compound  case  theory  remark  result
thermal ALD of TiSi2 on Si-terminated C49-TiSi2(021) (axes a < c < b) from Ti(N(CH3)2)2Cl2, then Si2H6  doses: 10 Pa for 2 s then 100 Pa for 10 s, with 5 s purges  a mean-field microkinetic model on r²SCAN+rVV10//rev-vdW-DF2 (worse than guessing on published processes)  this model missed its lab check; growth from the precursor alone may be false; the model has no sink for the precursor's carbon, so any that stays limits growth; some by-products' volatility is assumed; no growth of TiSi2, with solid Si3N4 favoured; that may be false, as this functional puts deposition too far uphill  net Si growth per cycle (100 °C) 0.00 atoms/nm²; net Ti growth per cycle (100 °C) 0.00 atoms/nm²; net Si growth per cycle (200 °C) 0.0066 atoms/nm²; net Ti growth per cycle (200 °C) 0.00 atoms/nm²; net Si growth per cycle (300 °C) 0.030 atoms/nm²; net Ti growth per cycle (300 °C) 0.015 atoms/nm²
thermal ALD of TiSi on Si-terminated TiSi(210) (axes b < c < a) from Ti(N(CH3)2)3Cp, then SiH3N(CH3)2  doses: 10 Pa for 2 s then 100 Pa for 10 s, with 5 s purges  a mean-field microkinetic model on rev-vdW-DF2 (worse than guessing on published processes)  this model missed its lab check; the model has no sink for the precursor's carbon, so any that stays limits growth; no growth of TiSi, with solid C favoured; that may be false, as this functional puts deposition too far uphill  net Si growth per cycle (400 °C) 0.00 atoms/nm²; net Ti growth per cycle (400 °C) 0.00 atoms/nm²